DFT results

Q: What does DFT (LDA) give for a 2D slab of MnBiSbTe4 (R3m, no. 160) (1 layer thick)?
A: The enthalpy of formation is -0.06 eV atom⁻¹.

Task: estimate the DFT (PBE) result for a neutral fluorine vacancy (V_F) in cubic barium fluoride (24-atom host supercell, Ba-rich regime).
Answer: E_f 0.55 eV

Q: What does DFT (PBE) give for WNbO4 (P-42_1m, no. 113)?
A: The cell volume per atom is 11.7 A^3/atom.

Q: What does DFT (PBE) give for the (11-20) face of GeSiCSn (R3m, no. 160) (thickness t = 5.6 Å)?
A: The E_vac − E_F is 4.77 eV.

Task: estimate the HSE06@PBE result for the (010) face of ordered Sn0.5Ge0.5O2 (Cmmm, no. 65) (thickness t = 10.0 Å).
Answer: electron affinity χ 6.32 eV

Task: estimate the DFT (PBEsol) result for LaGe2TaO8 (I-4m2, no. 119) (remark: doubtful).
Answer: average bond length from Ge to its 4 closest atoms 1.781 Å

Q: What does revTPSS give for the (100) face of TaNbO5 (Pmn2_1, no. 31) (thickness t = 7.7 Å)?
A: The electron affinity χ is 3.95 eV.

Task: estimate the DFT (r2SCAN) result for perovskite potassium nickel trifluoride (Pm-3m, no. 221).
Answer: calculated band gap 2.39 eV
As measured, it has a band gap of 6.2 eV (cubic perovskite, approximate value).

Q: What does GLLB-SC give for the (110) surface of GeSi2 (C2/m) (11.1 Å film, hydrogen-capped)?
A: The calculated smallest valence-to-conduction band gap at the same k-point is 2.274 eV.

Task: estimate the DFT (PBEsol) result for Ag3In (P-3m1, no. 164).
Answer: enthalpy of formation 0.03 eV atom⁻¹

Q: What does DFT (PBE) give for a neutral indium-on-lead antisite (In_Pb) in Ta6InPb (Pm-3, no. 200) (32 atoms/cell)?
A: The mean outward displacement of first-shell atoms from the defect site is -0.032 Å and the largest displacement magnitude among host-lattice atoms is 0.033 Å.

Task: estimate the DFT (PBE) result for C substituting for N (next to 4 Hf and 2 Zr) in HfZrN2 (P-1) (1 in 16).
Answer: ΔE_sub 1.10 eV

Q: What does DFT (LDA) give for a 2D slab of InGaSSe (P3m1, no. 156) (1 layer thick)?
A: The reciprocal of the direction-averaged inverse hole effective mass is 0.273 m_0.

Task: estimate the DFT (PBE) result for the (100) face of Ni3Fe (I4/mmm, no. 139) (thickness t = 5.3 Å).
Answer: E_vac − E_F 4.68 eV

Q: What does EAM (force field) give for Ni7Ag (Fm-3m)?
A: The compression modulus is 144 GPa.

Q: What does vdW-DF2 give for the (10-10) face of lutetium monosulfide (P6_3/mmc, no. 194) (thickness t = 12.5 Å)?
A: The DOS at the Fermi level is 0.773 states/eV per atom.